Simulation summary

GeSe2 (amorphous), reaction Se-Se + H2S → Se-SH + H-Se of one molecule with one Se-Se bond, at one 2.36 Å bond picked as typical, with the attacked Se bonded to 1 Ge and 1 Se, and the leaving Se to 1 Se and 1 Ge at an angle of 101° to the bond, with the molecule beside it, before it reacts | r²SCAN+rVV10 (remark: a learned potential made the glass) | distance d between the Se at the site of attack and the leaving Se: 2.35 Å | Se···S separation of the attacked centre and the guest molecule's S: 4.05 Å | interatomic distance between the reacting molecule's S and the migrating H: 1.35 Å | d(Se_leaving–H_transferred): 4.89 Å